Computed values

the study of doping limits (r²SCAN, against HSE06's band edges) run on strontium copper titanium oxide (SrCu2TiO4) (P-1, No. 2) finished: n-type doping limit below the conduction band minimum = 1.33 eV
the study of doping limits (r²SCAN, against HSE06's band edges) run on KBiO3 (potassium bismuthate) (P-31c, No. 163) finished: n-type doping limit below the conduction band minimum = -1.40 eV, p-type pinning energy relative to the VBM = 2.11 eV